Calculated properties

crystal	symmetry	functional	result	experiment
ordered Mg0.5Cd0.5SiP2	I-4, #82	r²SCAN	calculated density 3.13 g cm⁻³; energy above the convex hull of competing phases -2 meV atom⁻¹; E_coh 3.62 eV atom⁻¹	-
MoSi2O6	C2/c, #15	r2SCAN+U	calculated density 3.73 g cm⁻³; energy above the convex hull of competing phases 85 meV atom⁻¹	-
SrSn3O4	P-62c	r²SCAN	calculated density 5.80 g cm⁻³; energy above the convex hull of competing phases 72 meV atom⁻¹; E_coh 4.70 eV atom⁻¹	-
AsPO4	Pnma, #62	r2SCAN+D4	calculated density 3.75 g cm⁻³; energy above the convex hull of competing phases -86 meV atom⁻¹	-
Ga2Sc6O	Fm-3m, #225	r2SCAN+rVV10	calculated density 4.25 g cm⁻³; energy above the convex hull of competing phases 48 meV atom⁻¹; E_coh 4.87 eV atom⁻¹; N(EF) 0.74 per eV per atom	-
Bi3PbO7	C222_1, #20	r²SCAN	calculated density 9.34 g cm⁻³; E_coh 3.79 eV atom⁻¹	-
PtRb2C2	P-3m1, #164	r²SCAN	calculated density 4.93 g cm⁻³; energy above the convex hull of competing phases -50 meV atom⁻¹; E_coh 4.64 eV atom⁻¹	-
Nb2SrBa3O9	P-3m1, #164	r²SCAN	calculated density 5.86 g cm⁻³; energy above the convex hull of competing phases 8 meV atom⁻¹; E_coh 6.25 eV atom⁻¹	-
ilmenite-type cobalt metatitanate	-	r2SCAN+U	calculated density 4.97 g cm⁻³; energy above the convex hull of competing phases -1 meV atom⁻¹	density = 4.986 g/cm³ (ilmenite type, 298 K, X-ray diffraction)
PtKAs	P2_13, #198	r²SCAN	calculated density 6.86 g cm⁻³; energy above the convex hull of competing phases -71 meV atom⁻¹; E_coh 3.79 eV atom⁻¹; N(EF) 0.19 per eV per atom	-
Fe2Ti3Si3	P6_3/mcm, #193	r²SCAN	calculated density 5.24 g cm⁻³; energy above the convex hull of competing phases 73 meV atom⁻¹; E_coh 5.28 eV atom⁻¹; N(EF) 0.69 per eV per atom	-
Al12Pt7Sr2	P-6, #174	r²SCAN	calculated density 8.53 g cm⁻³; energy above the convex hull of competing phases 14 meV atom⁻¹; E_coh 5.12 eV atom⁻¹; N(EF) 0.34 per eV per atom	-
rock-salt hafnium(III) nitride	-	r²SCAN	calculated density 13.80 g cm⁻³; energy above the convex hull of competing phases 39 meV atom⁻¹; E_coh 7.45 eV atom⁻¹; N(EF) 0.30 per eV per atom	density = 13.8 g/cm³, cohesive energy = 8.03 eV per atom (NaCl type)
Ta4TiB6	Cmmm, #65	r²SCAN	calculated density 12.02 g cm⁻³; energy above the convex hull of competing phases 12 meV atom⁻¹; E_coh 7.63 eV atom⁻¹; N(EF) 0.18 per eV per atom	-
MoGaO4	C2/m, #12	r2SCAN+U+rVV10	calculated density 6.16 g cm⁻³; energy above the convex hull of competing phases 18 meV atom⁻¹	-
Na4TeO5	P-1, #2	r2SCAN+rVV10	calculated density 4.20 g cm⁻³; energy above the convex hull of competing phases -88 meV atom⁻¹; E_coh 3.88 eV atom⁻¹	-
Cd8Si8CSb15	C2, #5	HSEsol	calculated density 5.53 g cm⁻³; energy above the convex hull of competing phases 158 meV atom⁻¹	-
Ti4N	Pmna, #53	r²SCAN	calculated density 4.69 g cm⁻³; energy above the convex hull of competing phases 25 meV atom⁻¹; E_coh 5.55 eV atom⁻¹; N(EF) 0.59 per eV per atom	-
Al2Y7Te2	Imm2, #44	r²SCAN	calculated density 4.90 g cm⁻³; energy above the convex hull of competing phases 22 meV atom⁻¹; E_coh 4.45 eV atom⁻¹; N(EF) 0.46 per eV per atom	-
W23MnN48	C222, #21	r²SCAN	calculated density 5.57 g cm⁻³; energy above the convex hull of competing phases 214 meV atom⁻¹; E_coh 6.04 eV atom⁻¹	-
InSc2Se4	Cmcm, #63	r²SCAN	calculated density 5.19 g cm⁻³; energy above the convex hull of competing phases 110 meV atom⁻¹; E_coh 4.43 eV atom⁻¹; N(EF) 0.29 per eV per atom	-
Ga3Ti5	P6_3/mcm, #193	r²SCAN	calculated density 5.66 g cm⁻³; energy above the convex hull of competing phases 26 meV atom⁻¹; E_coh 4.47 eV atom⁻¹; N(EF) 0.47 per eV per atom	-
IrNi2	Immm, #71	r2SCAN+rVV10	calculated density 14.43 g cm⁻³; energy above the convex hull of competing phases 38 meV atom⁻¹; E_coh 5.78 eV atom⁻¹; N(EF) 0.86 per eV per atom	-
paralstonite Ba0.5Ca0.5CO3	-	r²SCAN	calculated density 3.70 g cm⁻³; energy above the convex hull of competing phases 1 meV atom⁻¹; E_coh 6.06 eV atom⁻¹	density = 3.6 g/cm³ (paralstonite)
PdYSb	P4/nmm, #129	r²SCAN	calculated density 7.72 g cm⁻³; E_coh 4.72 eV atom⁻¹; N(EF) 0.165 per eV per atom	-
SnCdAg2Te3Se	Cm, #8	r2SCAN+rVV10	calculated density 5.94 g cm⁻³; energy above the convex hull of competing phases 44 meV atom⁻¹; E_coh 2.93 eV atom⁻¹	-
SnNiSc	P-62m, #189	r2SCAN+rVV10	calculated density 7.09 g cm⁻³; energy above the convex hull of competing phases -9 meV atom⁻¹; E_coh 4.87 eV atom⁻¹; N(EF) 0.28 per eV per atom	-
orthorhombic GeS	Pnma	optB88-vdW	calculated density 4.01 g cm⁻³; energy above the convex hull of competing phases -89 meV atom⁻¹	density = 4.2 g/cm³ (orthorhombic, B16 type)
Tm2CaTe4	P2/m, #10	r2SCAN+rVV10	calculated density 6.31 g cm⁻³; energy above the convex hull of competing phases 13 meV atom⁻¹	Tm2CaTe4 (rhombohedral): density = 6.27 g/cm³
SrY7Mo8F48	P-1	r2SCAN+U	calculated density 3.41 g cm⁻³; energy above the convex hull of competing phases 65 meV atom⁻¹; N(EF) 0.22 per eV per atom	-
AlCo2	P-3m1, #164	r²SCAN	calculated density 7.00 g cm⁻³; energy above the convex hull of competing phases 36 meV atom⁻¹; E_coh 4.67 eV atom⁻¹; N(EF) 0.43 per eV per atom	-
Zr7ScBa8O24	Pm-3m, #221	r2SCAN0	calculated density 6.15 g cm⁻³; energy above the convex hull of competing phases 37 meV atom⁻¹	-